Calculated properties

1. HF/InP(110) (0.7 molecules nm⁻² adsorbed on the clean surface), removal of one surface atom as InF(g), surface area of 1.47 nm² per cell: r2SCAN+rVV10 (remark: not checked against measurements; an upper bound) removal energy at the easiest site found, with any ligands taken from the surface 2.82 eV
2. reconstructed clean β-Ga2O3(010) surface after replacement of 5.1 O atoms per nm² with 2 Br each, removal of one surface atom as GaBr3(g), surface area of 1.37 nm² per cell: HSE06//r2SCAN+rVV10 (remark: not checked against measurements; a rebuilt layer, which a real surface needn't reach; an upper bound) removal energy at the easiest site found, with any ligands taken from the surface 0.05 eV
3. originally bare rutile-type TiO2(110) slab with 3.5 O nm⁻² removed and 2 Cl added in place of each, removal of one surface atom as TiCl4(g), surface area of 1.15 nm² per cell: rev-vdW-DF2//r2SCAN+rVV10 (remark: not checked against measurements; an upper bound; sensitive to the slab's thickness) removal energy at the easiest site found, with any ligands taken from the surface 2.66 eV
4. initially bare RuAl(110), after adsorbing 8.0 Cl per nm², removal of one surface atom as Ru(g), 1.00 nm² cell: rev-vdW-DF2//r2SCAN+rVV10 (remark: not checked against measurements; an upper bound; r2SCAN+rVV10's magnetism here may be an artefact) removal energy at the easiest site found, with any ligands taken from the surface 7.02 eV
5. Br-substituted a-HfO2, 5.0 of the initial 6.7 OH per nm² exchanged for Br, removal of one surface atom as HfBr4(g), surface area of 1.20 nm² per cell: RPBE//r2SCAN+rVV10 (remark: not checked against measurements; a rebuilt layer, which a real surface needn't reach; an upper bound; one patch of a glass that a learned potential made) removal energy at the easiest site found, with any ligands taken from the surface 3.87 eV
6. bromine-modified In2O3(111) (bixbyite, bare starting surface, 5.1 substitutions/nm², each replacing one O with 2 Br), removal of one surface atom as InBr3(g), surface area of 1.78 nm² per cell: HSE06//r2SCAN+rVV10 (remark: not checked against measurements; a rebuilt layer, which a real surface needn't reach; an upper bound) removal energy at the easiest site found, with any ligands taken from the surface 0.34 eV
7. uncovered Al(110) surface, removal of one surface atom as Al(g), surface area of 0.90 nm² per cell: rev-vdW-DF2//r2SCAN+rVV10 (remark: not checked against measurements; an upper bound) removal energy at the easiest site found, with any ligands taken from the surface 3.48 eV
8. Br adsorbed on clean Mo(110), coverage 3.6 nm⁻², removal of one surface atom as Mo(g), surface area of 0.84 nm² per cell: RPBE//r2SCAN+rVV10 (remark: not checked against measurements; an upper bound) removal energy at the easiest site found, with any ligands taken from the surface 6.75 eV
9. hydroxylated wz-ZnO(0001) with a bridging OH density of 5.6 nm⁻², after 3.7 nm⁻² of the OH were replaced by F, removal of one surface atom as ZnF2(g), surface area of 1.08 nm² per cell: RPBE//r2SCAN+rVV10 (remark: not checked against measurements; an upper bound; the polar slab has an unscreened field) removal energy at the easiest site found, with any ligands taken from the surface 2.69 eV
10. 4H-SiC(0001), with one H on each top Si atom, after adsorbing 2.0 O per nm², removal of one surface atom as SiO(g), surface area of 0.98 nm² per cell: rev-vdW-DF2//r2SCAN+rVV10 (remark: not checked against measurements; a rebuilt layer, which a real surface needn't reach; an upper bound; on the hexagonally stacked one of this polytype's two terraces) removal energy at the easiest site found, with any ligands taken from the surface 6.58 eV
11. TiN(100), starting from the clean surface, with 5.6 N per nm² each exchanged for 3 Cl, removal of one surface atom as TiCl4(g), surface area of 0.71 nm² per cell: RPBE//r2SCAN+rVV10 (remark: not checked against measurements; a rebuilt layer, which a real surface needn't reach; an upper bound) removal energy at the easiest site found, with any ligands taken from the surface 0.51 eV
12. 2×1 dimer-reconstructed (100) face of Si0.5Ge0.5, with one Cl bonded to each dimer atom, once it has adsorbed 6.5 × 10¹⁴ O cm⁻², removal of one surface atom as GeO(g), surface area of 1.23 nm² per cell: r2SCAN+rVV10 (remark: not checked against measurements; a rebuilt layer, which a real surface needn't reach; an upper bound; one random arrangement of the alloy) removal energy at the easiest site found, with any ligands taken from the surface 2.47 eV
13. F adsorbed on clean Cu(111), coverage 27.3 nm⁻², removal of one surface atom as Cu(g), surface area of 0.66 nm² per cell: RPBE//r2SCAN+rVV10 (remark: not checked against measurements; a rebuilt layer, which a real surface needn't reach; an upper bound) removal energy at the easiest site found, with any ligands taken from the surface 3.68 eV
14. (0001)-oriented α-quartz SiO2 taken from a bare surface of siloxane bridges to a loading of 3.5 adsorbed HCl per nm², removal of one surface atom as H2O(g), surface area of 1.44 nm² per cell: RPBE//r2SCAN+rVV10 (remark: not checked against measurements; a rebuilt layer, which a real surface needn't reach; an upper bound) removal energy at the easiest site found, with any ligands taken from the surface 0.66 eV
15. hydroxylated rutile SnO2(110), with 4.7 terminal OH and 4.7 bridging OH per nm², after adsorbing 6.2 HF per nm², removal of one surface atom as H2O(g), surface area of 1.29 nm² per cell: RPBE//r2SCAN+rVV10 (remark: not checked against measurements; an upper bound; sensitive to the slab's thickness) removal energy at the easiest site found, with any ligands taken from the surface 0.43 eV
16. O adsorbed on clean Ru(10-10), coverage 2.2 nm⁻², removal of one surface atom as Ru(g), surface area of 0.92 nm² per cell: RPBE//r2SCAN+rVV10 (remark: not checked against measurements; an upper bound; r2SCAN+rVV10's magnetism here may be an artefact) removal energy at the easiest site found, with any ligands taken from the surface 6.86 eV
17. initially bare amorphous InGaZnO4, after replacing 6.0 O per nm² by 2 F each, removal of one surface atom as InF3(g), 1.16 nm² cell: HSE06//r2SCAN+rVV10 (remark: not checked against measurements; an upper bound; one patch of a glass that a learned potential made) removal energy at the easiest site found, with any ligands taken from the surface 4.76 eV
18. AlN(10-10), with one OH on each top Al and one H on each top N, after replacing 4.3 OH per nm² by F, removal of one surface atom as AlF3(g), surface area of 0.93 nm² per cell: rev-vdW-DF2//r2SCAN+rVV10 (remark: not checked against measurements; an upper bound; the starting surface has a lower form) removal energy at the easiest site found, with any ligands taken from the surface 6.78 eV
19. uncovered W(110) surface, removal of one surface atom as W(g), surface area of 0.85 nm² per cell: RPBE//r2SCAN+rVV10 (remark: not checked against measurements; an upper bound) removal energy at the easiest site found, with any ligands taken from the surface 9.50 eV
20. initially bare Pt(111), after adsorbing 3.7 I per nm², removal of one surface atom as Pt(g), 0.80 nm² cell: rev-vdW-DF2//r2SCAN+rVV10 (remark: not checked against measurements; an upper bound) removal energy at the easiest site found, with any ligands taken from the surface 6.55 eV
21. initially bare Si(100), with buckled dimers (p(2×2)), after adsorbing 1.7 H per nm², removal of one surface atom as SiH(g), 1.18 nm² cell: HSE06//r2SCAN+rVV10 (remark: not checked against measurements; an upper bound) removal energy at the easiest site found, with any ligands taken from the surface 6.73 eV
22. initially bare Ge(100), with buckled dimers (p(2×2)), after adsorbing 3.1 HF per nm², removal of one surface atom as GeF2(g), 1.28 nm² cell: RPBE//r2SCAN+rVV10 (remark: not checked against measurements; an upper bound) removal energy at the easiest site found, with any ligands taken from the surface 2.05 eV
23. Br adsorbed on clean Ag(100), coverage 9.0 nm⁻², removal of one surface atom as Ag(g), surface area of 1.33 nm² per cell: RPBE//r2SCAN+rVV10 (remark: not checked against measurements; a rebuilt layer, which a real surface needn't reach; an upper bound) removal energy at the easiest site found, with any ligands taken from the surface 2.94 eV
24. initially clean m-ZrO2(-111) with an adsorbed HF density of 3.0 × 10¹⁴ cm⁻², removal of one surface atom as ZrF4(g), surface area of 1.33 nm² per cell: HSE06//r2SCAN+rVV10 (remark: not checked against measurements; a rebuilt layer, which a real surface needn't reach; an upper bound) removal energy at the easiest site found, with any ligands taken from the surface 5.81 eV
25. rearranged form of amorphous Al2O3 with F, after adsorbing 3.6 HF per nm², removal of one surface atom as AlF3(g), 1.11 nm² cell: r2SCAN+rVV10 (remark: not checked against measurements; a rebuilt layer, which a real surface needn't reach; an upper bound; one patch of a glass that a learned potential made) removal energy at the easiest site found, with any ligands taken from the surface 3.75 eV
26. MoS2 (monolayer) after 1:2 replacement of sulfur by oxygen (2.9 S nm⁻² replaced), removal of one surface atom as MoO3(g), surface area of 1.40 nm² per cell: r2SCAN+rVV10 (remark: not checked against measurements; a rebuilt layer, which a real surface needn't reach; an upper bound; this coverage is unstable against its neighbours, or a lower structure was missed) removal energy at the easiest site found, with any ligands taken from the surface 5.35 eV
27. initially bare Pd(110), after adsorbing 4.7 Cl per nm², removal of one surface atom as PdCl2(g), 0.86 nm² cell: rev-vdW-DF2//r2SCAN+rVV10 (remark: not checked against measurements; an upper bound; its electronic state is in doubt; r2SCAN+rVV10's magnetism here may be an artefact) removal energy at the easiest site found, with any ligands taken from the surface 4.96 eV
28. Cl adsorbed on clean Ni(111), coverage 4.8 nm⁻², removal of one surface atom as NiCl2(g), surface area of 0.62 nm² per cell: rev-vdW-DF2//r2SCAN+rVV10 (remark: not checked against measurements; an upper bound; its electronic state is in doubt) removal energy at the easiest site found, with any ligands taken from the surface 4.97 eV
29. H/diamond(100), coverage 7.9 H nm⁻², adsorbed on the clean 2×1 reconstruction with symmetric dimers, removal of one surface atom as CH4(g), surface area of 1.01 nm² per cell: RPBE//r2SCAN+rVV10 (remark: not checked against measurements; an upper bound; r2SCAN+rVV10's magnetism here may be an artefact) removal energy at the easiest site found, with any ligands taken from the surface 8.78 eV